DFT results

Crystal  Space group  Case  measured  Theory  Calculated min. direct gap [eV]
Hf$_2$Pt$_2$InSb  I$\bar{4}$2d  (110) face, 4.5 Å thin film  -  HSE06  0.322
BaAl2S4  I422  (100) surface, 3.8 Å film  bulk BaAl2S4 (cubic, Pa-3): band gap = 4.1 eV  r2SCAN+D4  3.513